Calculated properties

Task: estimate the binary-encounter-Bethe (BEB) theory on G0W0 levels//ωB97X-D3(BJ) result for gaseous InCl2(Me-amd) (name: dichloro(N,N'-dimethylacetamidinato)indium) (remark: this method missed its lab check).
Answer: peak total electron-impact ionization cross section 25.9 Å²

Q: What does binary-encounter-Bethe (BEB) theory on G0W0 levels//ωB97X-D3(BJ) give for gaseous Cu(vtms) (name: (vinyltrimethylsilane)copper) (remark: not checked against measurements)?
A: The peak total electron-impact ionization cross section is 23.2 Å² and the electron energy at the peak of the ionization cross section is 72 eV.

Task: estimate the binary-encounter-Bethe (BEB) theory on Hartree-Fock orbitals with an ωB97M-V threshold result for gaseous InH3(AsH3) (name: (arsine)trihydridoindium) (remark: this method missed its lab check).
Answer: peak total electron-impact ionization cross section 10.5 Å²